Simulation summary

Compound; Case; Functional; Remark; Result
CH3-treated Ga dangling bond (N3 back-bonded) near the Si3N4/GaN interface on the polar faces; Ga-face GaN(0001)/Si3N4, interface no. 1, 0.6 Å on the GaN side; HISS; "one site in one model; the defect moves or rebonds away from this site; the site was built around H, so may be tight; a lower structure may be missing; its depth differs with its charge; not checked against measurements"; E_b (positive = bound) vs. free CH3 radical, E_F = E_CBM of GaN 0.33 eV
Si4O5N2 on Si(001); Si dangling bond (backed by three Si, a model of the Pb1 centre) with added CH3 near the interface, 1.1 Å into the Si from interface 2; r2SCAN; "one site in one model; the site was built around H, so may be tight; a lower structure may be missing; its depth differs with its charge; not checked against measurements"; "binding energy (positive if bound) relative to a free CH3 radical, charge 0 before and after 1.63 eV; binding energy (positive if bound) relative to a free CH3 radical, Fermi level at the VBM of Si 1.63 eV; ΔE_b (positive if bound) vs. free •CH3, E_F = (E_VBM + E_CBM)/2 of Si 1.63 eV; energy released on binding a free CH3 radical, Fermi level at the conduction band minimum of Si 1.63 eV"